Task: estimate the HSE12 result for HgCaPH (space group R-3m, No. 166) (remark: doubtful).
Answer: average electron effective mass 0.28 m_0

Q: What does GFN1-xTB (tight binding) give for AlAg7 (space group I4/mmm, No. 139) (remark: without LO-TO splitting)?
A: The ω_max(Γ) is 176 cm⁻¹.

Q: What does WC give for Hg2ZnMgTe4 (space group I-42m, No. 121)?
A: The computed energy band gap is 0.5 eV.

Q: What does PBEsol give for Ni2HfSb (space group Fm-3m, No. 225)?
A: The ρ_calc is 11.55 g/cm3, the avg. NN distance rNN is 2.692 Å, the unit-cell parameter a is 6.216 Å and the average distance from the Hf site to its 8 nearest neighbors is 2.692 Å.